Calculated properties

bare (110)-oriented tungsten surface, surface W atom (bonded to 10 W, and to N, C and Mo of the adsorbate; 0.1 Å above the adsorbate-free surface's top heavy atom) beside reacted Mo(NMe2)4 (split into C8H22MoN4 (on W) and 2 × H (on W)), coverage 0.88 × 10¹⁴ cm⁻² by r2SCAN ΔSCF on r2SCAN+rVV10 geometries (remark: its lab check passed, but had no case like this; other products may be lower) -> W 4f7/2 core-level binding energy relative to EF (calibrated against one experimental peak) 31.45 eV, EB(W 4f7/2) − EB(substrate W 4f7/2) 0.06 eV, ΔBE_initial(W 4f7/2) vs. substrate peak 0.11 eV, final-state term of ΔEB(W 4f7/2) relative to the substrate peak -0.05 eV